* α-GaN, Na_Ga defect, net spin 2 μB at charge 0 and 1 μB at charge -1: HSE06 (remark: such energies were too low in their lab check) vertical emission energy if radiative (electron capture at charge 0) 1.80 eV, vertical photoionization energy (electron release from charge -1) 2.82 eV, vertical emission energy if radiative (hole capture at charge -1) 0.39 eV, vertical photoionization energy (hole release from charge 0) 1.41 eV
* β-Si3N4, H_i–O_i center, net spin 1 μB at charge -2 and 0 μB at charge -3, in a metastable form at charge -2: HSE06 (remark: one charge is never the lowest (negative U); the pair isn't bound at some charges; such energies were too low in their lab check) vertical emission energy if radiative (electron capture at charge -2) 1.35 eV, vertical photoionization energy (electron release from charge -3) 4.36 eV, vertical emission energy if radiative (hole capture at charge -3) 1.41 eV, vertical photoionization energy (hole release from charge -2) 4.42 eV
* diamond cubic Si (space group Fd-3m), Cu_Si defect, net spin 1 μB at charge 0 and 0 μB at charge -1: HSE06 (remark: the spin is unsure; a lower electronic state was found; such energies were too low in their lab check) vertical emission energy if radiative (electron capture at charge 0) 0.44 eV, vertical photoionization energy (electron release from charge -1) 0.82 eV, vertical emission energy if radiative (hole capture at charge -1) 0.32 eV, vertical photoionization energy (hole release from charge 0) 0.70 eV
* monoclinic HfO2 (space group P21/c), Sr on Hf's site next to interstitial H, net spin 1 μB at charge -2 and 0 μB at charge -3: HISS (remark: one charge is never the lowest (negative U); the pair isn't bound at some charges; such values missed their lab check) vertical emission energy if radiative (electron capture at charge -2) 0.82 eV, vertical photoionization energy (electron release from charge -3) 5.02 eV
* quartz (SiO2) (space group P3221), V_O–V_Si center, net spin 1 μB at charge -1 and 0 μB at charge -2: DD-r²SCAN (remark: it has rearranged away from the named sites; such values missed their lab check) vertical emission energy if radiative (electron capture at charge -1) 3.11 eV, vertical photoionization energy (electron release from charge -2) 6.02 eV, vertical emission energy if radiative (hole capture at charge -2) 4.56 eV, vertical photoionization energy (hole release from charge -1) 7.47 eV
* InGaZnO4 (indium gallium zinc oxide) (space group P2/m), Li_Zn–V_In center, with its cations ordered, on the In site with 6 O neighbours at a mean 2.19 Å, net spin 3 μB at charge +1 and 2 μB at charge 0: HSE06 (remark: the same atoms are lower as another defect; such energies were too low in their lab check) vertical emission energy if radiative (electron capture at charge +1) 1.36 eV, vertical photoionization energy (hole release from charge +1) 1.66 eV
* monoclinic Ga2O3, C_i defect, net spin 0 μB at charge +2 and 1 μB at charge +1: r2SCAN (remark: one charge is never the lowest (negative U); the host also self-traps holes; such energies were too low in their lab check) vertical emission energy if radiative (hole capture at charge +1) 1.39 eV
* 4H-SiC (space group P63mc), O on C's site next to a vacancy of Si, on the hexagonal site of C and the quasi-cubic site of Si, net spin 1 μB at charge -1 and 0 μB at charge -2: HISS (remark: such values missed their lab check) vertical emission energy if radiative (electron capture at charge -1) 0.51 eV, vertical photoionization energy (electron release from charge -2) 1.44 eV, vertical emission energy if radiative (hole capture at charge -2) 2.24 eV, vertical photoionization energy (hole release from charge -1) 3.17 eV